Simulation summary

We ran harmonic transition-state theory on RPBE//rev-vdW-DF2 on the reaction Co(iPr-amd)2* → Co(iPr-amd)* + iPr-amd* on Si-terminated CoSi2(111) precovered with 4.0 I per nm² (1.49 nm² cell, iPr-amd: N,N'-diisopropylacetamidinate) (remark: a lower path may have been missed; may be too fast, as any rise to the separated fragments isn't counted; may be bound too weakly, as this method favours another spin; the reactant is unbound in this method, so this means little) and found that its log10 k_f(200 °C) in s⁻¹ is -21.0, its log10 k_f(300 °C) in s⁻¹ is -15.5 and its log10 k_f(400 °C) in s⁻¹ is -11.6.